When the reaction O-Si(NCO)3* + H2O → O-Si(NCO)2(OH)* + HNCO (co-reactant's ligand exchange; following O-H* + Si(NCO)4 → O-Si(NCO)3* + HNCO; the grafted Si is bonded to one O of the surface) on α-cristobalite SiO₂(101) with a single-silanol density of 4.9 nm⁻² (calculated in a cell of 1.63 square nanometers) is calculated with transition-state theory on rev-vdW-DF2//r2SCAN+rVV10 (remark: r2SCAN+rVV10 missed its lab check on barriers), the log10 k for the surface reaction of the adsorbed reactant (k in s⁻¹, 300 °C) is 3.7 and the log10 k for the surface reaction of the adsorbed reactant (k in s⁻¹, 400 °C) is 4.7.